| Compound | Space group | System | Method | Remark | Isotropic ⁹¹Zr hyperfine coupling a [MHz] |
|---|---|---|---|---|---|
| ordered Hf0.5Zr0.5O2 | #7 | Ag-on-Hf substitution, polar orthorhombic phase, Hf and Zr in alternate (001) planes, charge 0, spin 1/2, about C1 symmetry, nucleus: Zr with 7 O at 2.09 to 2.26 Å, 2.09 Å from the atom with the most spin | HSE06 | hardly checked against measurements for such a metal; the isotropic part is numerically unsure by about 3 MHz; the isotropic part lacks core polarization | 8.88 |
| monoclinic zirconia | #14 | Sn-on-Zr substitution, charge -1, spin 1/2, about C1 symmetry, nucleus: Zr with 7 O at 2.07 to 2.27 Å, 3.52 Å from the atom with the most spin | HSE06 | this charge is never the stable one; the isotropic part is numerically unsure by about 3 MHz; the isotropic part lacks core polarization | 4.02 |